Task: estimate the hybrid DFT (HSE06) result for AuAg5(110) surface [P4/mmm] (6.1 Å film).
Answer: DOS near E_F (about ±0.2 eV) 0.257 states/eV per atom

Task: estimate the hybrid DFT (HSE06) result for a neutral Ga-on-Pt antisite (site 2 of 3) in La2ScPt4Ga3 [P-4m2] (30-atom cell).
Answer: DOS near E_F (about ±0.4 eV) 0.512 states/eV per atom

Q: What does MACE-MPA-0 (machine-learned potential) give for v_Ga⁰ (site 3 of 3) in Mg6Ga5Al [Immm] (36-atom cell, from the pure elements)?
A: The formation enthalpy is 0.7 eV.

Q: What does MS-PBEl give for a neutral Sr vacancy in LiSr2Fe2N3 [C2/c] (32-atom cell)?
A: The DOS near E_F (about ±0.4 eV) is 0.151 states/eV per atom, the spin polarisation near the Fermi level is 0.70 %, the total spin magnetic moment of the cell is 0.337 Bohr magnetons and the maximum spin magnetic moment on a single atom is 2.158 Bohr magnetons.

Q: What does DFT (r2SCAN) give for v_Sc⁰ (next to 3 P and 3 S) in Sc6P2S3O [P-1] (36-atom cell)?
A: The DOS near E_F (about ±0.4 eV) is 0.358 states/eV per atom.

Q: What does r²SCAN+rVV10 give for Y6GaSn2 [P-62m]?
A: The DOS near E_F (about ±0.4 eV) is 1.206 states/eV per atom.

Task: estimate the DFT (r2SCAN) result for Al_Zn in VZn3Ga3 [R-3m] (1 in 12).
Answer: substitution energy E_sub 0.1 eV

Task: estimate the hybrid DFT (HSE06) result for Na3CoO2(100) surface [P42/mnm] (4.6 Å film).
Answer: calculated energy gap 2.0 eV

Task: estimate the DFT (LDA) result for AlSi6CGe6 [P1] (close pair) (remark: doubtful: it includes the strain energy of another functional's geometry).
Answer: E_int of the pair (< 0 for attraction) -0.177 eV

Task: estimate the DFT (LDA) result for Bi2SeO6(110) surface [Ccce] (5.3 Å film).
Answer: calculated energy gap 3.0 eV

Q: What does r²SCAN+SOC give for v_Au⁰ (14-fold site) in Sc5RhAu4 [P4/mmm] (40-atom cell, from the pure elements) (remark: doubtful: it includes the strain energy of another functional's geometry)?
A: The formation enthalpy is 2.0 eV.

Q: What does DFT (PBEsol) give for IrCu8 [I4/mmm]?
A: The formation energy per atom is 0.1 eV/atom.

Task: estimate the DFT (PBEsol) result for FeSbSe(100) surface [P21/c] (11.3 Å film).
Answer: γ_surf 1.2 J m-2

Task: estimate the DFT (LDA) result for Se substituting for N in Ti2N [P-3m1] (1 in 9).
Answer: DOS near E_F (about ±0.4 eV) 0.786 states/eV per atom

Task: estimate the DFT (PBEsol) result for Hf2Se3 [P21/m].
Answer: formation energy per atom -1.3 eV/atom

Task: estimate the DFT (r2SCAN) result for Cu2GeS3 [Imm2].
Answer: lattice parameter a 3.750 Å, lattice parameter b 11.10 Å and lattice constant c 5.276 Å

Q: What does DFT (PBEsol) give for Ge substituting for Al (next to 1 Ni and 7 Ru) in Ru6NiAl7 [R-3] (1 in 14)?
A: The substitution energy E_sub is 0.3 eV.

Task: estimate the DFT (PBEsol) result for Al_Zn in K2ZnGe2O6 [C2221] (1 in 4).
Answer: substitution energy E_sub -2.2 eV

Q: What does DFT (r2SCAN) give for CoCu3Al6(11-20) surface [P3m1] (4.1 Å film)?
A: The DOS near E_F (about ±0.2 eV) is 0.516 states/eV per atom.

Task: estimate the r²SCAN+D3(BJ) result for a sheet of GeBiTe3 [P-31m] (3 layers).
Answer: ionization potential (IP) 5.1 eV

Q: What does optB88-vdW give for Bi substituting for Te (site 1 of 3) in a sheet of V2Te3 (16.7% Bi)?
A: The DOS near E_F (about ±0.4 eV) is 0.634 states/eV per atom.

Task: estimate the TM result for Li_Mg in MgYAlGe2 [P3m1] (11.1% Li).
Answer: DOS near E_F (about ±0.4 eV) 0.177 states/eV per atom

Task: estimate the DFT (PBEsol) result for RuCo8 [I4/mmm].
Answer: DOS near E_F (about ±0.4 eV) 1.455 states/eV per atom, spin polarisation near the Fermi level -25.00 % and maximum spin magnetic moment on a single atom 1.540 Bohr magnetons

Q: What does hybrid DFT (HSE06) give for As_P in SrRuP2O8 [C2/m] (1 in 6) (remark: doubtful)?
A: The calculated widest gap in the density of states around E_F is 1.968 eV.